Calculated properties

crystal  case  theory  remark  Ta 4f7/2 binding energy shift relative to the substrate peak [eV]  initial-state Ta 4f7/2 chemical shift referenced to the substrate signal [eV]  screening component of the substrate-referenced tantalum 4f7/2 binding-energy shift [eV]
distorted cubic TaN(100) without adsorbates  surface Ta atom (bonded to 5 N, and to C of the adsorbate; 0.4 Å below the adsorbate-free surface's top heavy atom; one of 2 alike) beside intact adsorbed W(CO)6, adsorbed at a surface density of 0.65 × 10¹⁴ per cm²  r2SCAN ΔSCF on r2SCAN+rVV10 geometries  its lab check passed, but had no case like this; the thin slab distorts; the surface is metastable, as it has a lower form; a lower magnetic state wasn't used; the slab is probably too thin, so it may be 0.4 eV off  -0.50  -0.60  0.10